Calculated properties

- SnTe₅ (P2/m, No. 10): r2SCAN+rVV10, calibrated isomer shift δ(¹¹⁹Sn) 2.65 mm/s